Calculated properties

HSEsol run on Al3Cu3Pt4 (P3m1, trigonal), (11-20) facet, 8.3 Å thick film finished: work function = 4.7 eV
r²SCAN+rVV10 run on Mn2HfP2 (I4/mmm, tetragonal), (100) facet, 3.8 Å thick film finished: work function = 4.5 eV